First-principles data

At the r²SCAN+rVV10 level, an O atom (bonded to H and C, and to Ti of the surface) of intact adsorbed EtOH on OH-terminated anatase TiO2(001) (4.7 terminal OH nm⁻²) (coverage = 0.78/nm2) (remark: the real surface's full reconstruction is left out) shows an O–H bond length of 0.96 Å, an O–C bond length of 1.45 Å, an O–Ti(surf) bond length of 2.16 Å and a vertical position with respect to the top non-H surface atom prior to adsorption of 0.6 Å.